Simulation summary

pristine TiN(100), full inhibitor layer of trimethoxy(propyl)silane (bound by Si(nPr)(OMe)3 → SiC5H13O2* + CH3O*), supercell area 1.78 nm², surface density 1.7 molecules per nm²
functional: r²SCAN+rVV10
remark: its electronic state is in doubt
work function: 1.96 eV

SiCl adlayer/MoSi2(10-11) (hexagonal phase, Si-terminated), 1.07 nm² surface supercell
functional: rev-vdW-DF2
remark: at best metastable in rev-vdW-DF2
work function (11.2 per nm²): 5.66 eV
mean Bader charge per adsorbate (11.2 per nm²): -0.01 e

(010) surface of NiSi (indexed in Pnma with b as the shortest axis), initially clean, following adsorption of 0.9 hydrogen atoms per nm², surface unit cell of 1.13 nm²
functional: r²SCAN+rVV10
remark: the starting surface has a lower form
work function: 4.80 eV
change in work function from the unmodified surface: 0.01 eV

orthorhombic titanium disilicide (Fddd, no. 70), free-standing [100] NW (diameter 0.58 nm), crystal axes a, b, c in increasing length, each repeating unit containing 9 atoms as Ti3Si6
functional: r²SCAN
remark: this method missed its lab check on elements' work functions; partly reconstructed from the ideal cut; magnetic here, unlike the bulk, perhaps spuriously; counted from a Fermi level inside its gap
work function: 4.03 eV

clean (110) facet of Mo, full inhibitor layer of (diethylamino)trimethylsilane (bound by SiMe3(NEt2) → C4H10N* + SiC3H9*), supercell area 1.54 nm², surface density 1.3 molecules per nm²
functional: r²SCAN+rVV10
work function: 3.18 eV

cubic ruthenium monoaluminide (Pm-3m, no. 221), self-supporting film (orientation (100), thickness 1.04 nm), 7 atomic planes, Al termination on each side, ordered Cl adsorption on the top surface at 5.6 atoms nm⁻²
functional: RPBE on rescaled r²SCAN geometries
remark: this method missed its lab check on elements' work functions
work function (mean of the top and bottom faces): 4.03 eV

cubic gold (Fm-3m, no. 225), free-standing [100] NW (diameter 0.57 nm), 6-atom repeat unit
functional: RPBE on rescaled r²SCAN geometries
remark: this method missed its lab check on elements' work functions; partly reconstructed from the ideal cut; may not be converged in k-points
work function: 5.20 eV

an adlayer of atomic Al on Al/Sc-terminated Al3Sc(111), 1.16 nm² cell
functional: rev-vdW-DF2
remark: lies above a mixture of thinner and denser layers in rev-vdW-DF2
work function (3.4 per nm²): 4.30 eV
mean Bader charge per adsorbate (3.4 per nm²): 0.05 e
work function (5.2 per nm²): 4.26 eV
mean Bader charge per adsorbate (5.2 per nm²): -0.06 e
work function (6.9 per nm²): 4.18 eV
mean Bader charge per adsorbate (6.9 per nm²): -0.08 e

adsorbed C2H4 on the (111) surface of rhodium, 1.01 nm² surface supercell
functional: rev-vdW-DF2
work function (4.0 per nm²): 4.09 eV
mean Bader charge per adsorbate (4.0 per nm²): -0.11 e
work function (5.0 per nm²): 4.17 eV
mean Bader charge per adsorbate (5.0 per nm²): -0.15 e
work function (6.0 per nm²): 4.19 eV
mean Bader charge per adsorbate (6.0 per nm²): -0.18 e

CoSi2 (Fm-3m), free-standing 0.71 nm thick (100) film, 5 atomic layers, both faces Si-terminated, with 7.1 O atoms/nm² adsorbed in an ordered layer on the top face
functional: PBEsol on rescaled r²SCAN geometries
remark: this method missed its lab check on elements' work functions
work function (mean of the top and bottom faces): 5.07 eV

cubic nickel monoaluminide (Pm-3m, no. 221), self-supporting film (orientation (111), thickness 0.74 nm), 9 atomic planes, Al termination on each side, ordered H adsorption on the top surface at 7.1 atoms nm⁻²
functional: r²SCAN
remark: this method missed its lab check on elements' work functions
work function (mean of the top and bottom faces): 4.18 eV

an adlayer of CN on Si/Ti-terminated Ti5Si3(0001), 1.44 nm² cell
functional: rev-vdW-DF2
remark: the surface itself rearranges; at best metastable in rev-vdW-DF2; lies above a mixture of thinner and denser layers in rev-vdW-DF2
work function (10.4 per nm²): 6.48 eV
mean Bader charge per adsorbate (10.4 per nm²): -1.63 e